DFT results

r²SCAN+rVV10 run on triclinic PbCdZn₄BeIn₈Se₂₀ (space group P1) finished: net magnetic moment μ = 0.00 μB/atom